DFT results

crystal  space group  system  theory  remark  result
Sc3P2S  Immm  pair: P S  PET-MAD, in a cluster expansion on structures that the potential relaxed and DFT didn't  not scaled to DFT  antisite fraction at 1000 K (MLIP cluster expansion scaled to DFT) 66.7 %; chemical ordering energy from a cluster expansion fitted to a machine-learning potential and rescaled to DFT 5 meV atom⁻¹
Y2NF2  P-3m1  -  r²SCAN+D4  -  mean atomic volume 13.9 Å³/atom
triclinic V<sub>2</sub>S<sub>5</sub>  P1  -  r2SCAN  -  reflectance at a wavelength of 58.4 nm from time-dependent density functional theory 18.4 %; reflectance at a wavelength of 30.4 nm from time-dependent density functional theory 0.12 %; attenuation length at a wavelength of 58.4 nm from time-dependent DFT 11.8 nm; attenuation length at a wavelength of 30.4 nm from time-dependent DFT 102.4 nm
Mg2ZnV2O8  P21  -  HSE06  -  theoretical minimum direct band gap 5.29 eV; D<sub>calc</sub> 3.25 g/cc; signed distance to the hull of all other phases (positive above) 1 meV atom⁻¹
orthorhombic BaNb<sub>3</sub>O<sub>8</sub>  Amm2  -  r2SCAN  -  lowest of the three principal plasma energies 0.95 eV; middle principal plasma frequency normalised by the highest 0.94; fraction of incident solar radiation absorbed by a flat surface 71 %; light transmittance τ<sub>v</sub> of a layer of thickness 10 nm under daylight illumination 94 %; localised surface plasmon Q factor (−ε<sub>1</sub>/ε<sub>2</sub>) for 633 nm light 0.00; 633 nm reflectivity 8 %
tetragonal CaCu<sub>2</sub>O<sub>4</sub>  I4<sub>1</sub>/a  -  r2SCAN  -  magnetization M 0.00 Bohr magnetons per atom
monoclinic Se<sub>8</sub>S  C2  -  r2SCAN  -  ΔE<sub>f</sub> 0.01 eV/atom
orthorhombic NaCaI<sub>3</sub>  Fddd  -  r2SCAN  -  largest principal value of the r2SCAN BTE lattice thermal conductivity tensor at 300 K 0.65 W/(m·K)
Y2GeSe  R-3m  -  r2SCAN  -  shear modulus of elasticity 47 GPa; Young's modulus (Y) 115 GPa
2H-LiTaSe<sub>2</sub>  -  temperature: 300, bands: hse06, carriers: holes, doping: 19  strained cells' stresses (r²SCAN)  -  longitudinal modulus M passed to AMSET 139 GPa
LaIr4Sn3Sb9  R3  temperature: 300  Boltzmann equation in r²SCAN+rVV10  -  direction-averaged lattice contribution to the thermal conductivity at 300 K from Boltzmann transport theory at the r2SCAN level 2.91 W/(m·K); r2SCAN BTE phonon thermal conductivity κ<sub>ph</sub> in the direction of poorest heat conduction at 300 K 2.88 W/(m·K); κ<sub>L</sub>,max/κ<sub>L</sub>,min at 300 K (r2SCAN, BTE) 1.03; r2SCAN BTE mode-averaged phonon linewidth normalized by frequency at 300 K 0.99 %; proportion of κ<sub>L</sub> due to wave-like phonon tunnelling at 300 K (Boltzmann equation, r2SCAN) 5.64 %
tetragonal Mn<sub>2</sub>NTe  P4/nmm  -  r2SCAN  -  D<sub>calc</sub> 5.57 g/cc; signed distance to the hull of all other phases (positive above) 88 meV atom⁻¹; E<sub>coh</sub> 3.89 eV/atom; total density of states (TDOS) at E<sub>F</sub> 0.32 per eV per atom